compound & symmetry & case & method & remark & result \\
\hline
indium zinc oxide (amorphous, 1 In per 5 Zn) & - & H atom (of a hydroxyl; nearest O at 0.986 and 1.80 Å; its O has Zn at 2.02 Å (which has 4 O), In at 2.21 Å (6 O), In at 2.42 Å (5 O)) at interstitial H (charge -1; as a hydroxyl; nearest metals Zn at 2.5 Å, Zn at 2.5 Å, Zn at 2.6 Å, Zn at 2.7 Å and In at 2.9 Å) & DFT-r2SCAN & such values missed their lab check, which had only other elements; a learned potential made the glass; it may ionize in a larger cell; metals trap two of the electrons, and in HSE06 such forms are almost never as stable as charge +1; includes a lasting rearrangement of the glass & ²H quadrupole coupling constant C_Q 0.232 MHz; electric field gradient asymmetry parameter 0.03 \\
orthorhombic nickel monosilicide (NiSi) & Pnma & Zn randomly substituted for Si, concentration 12% on the silicon sublattice, 6.2 per 100 sites overall & r2SCAN on PBEsol geometries & a cell changed shape, which a film might not allow & N(E$_F$) 0.24 states/(eV atom) \\
restructured amorphous Si$_3$N$_4$ with fluorine and NH & - & one impact of a neutral 50 eV Ar atom, θ = 0° from the surface normal, impact parameter b = 0.33 Å (H, depth 1.0 Å) and 0.78 Å (N, depth 1.8 Å), T$_{slab}$ = 0 K, depth = 0 at the topmost host atom, negative above & r2SCAN molecular dynamics & the slab is thin for this impact; one trajectory, not a mean; a learned potential made the glass & projectile depth after 24 fs 1.22 Å; projectile depth after 30.1 fs 1.80 Å; projectile depth after 44.2 fs 2.92 Å; projectile depth after 77.4 fs 3.44 Å; projectile depth after 198.6 fs 4.27 Å; projectile depth after 279.6 fs 4.47 Å \\
anatase titanium(IV) oxide & I4$_1$/amd & Mg on the Ti site, total magnetization (μB): 2 for q = +2, 1 for q = +1 & r2SCAN + one-dimensional multiphonon theory with HSE06 coupling & the same atoms are lower as another defect; one charge would lose its carrier to a band; from an extrapolated curve; other routes probably dominate; such values missed their lab check badly, and real capture can be far faster & direct multiphonon-emission cross section for conduction-band electron capture at 300 K, q = +2 1e-21 cm² \\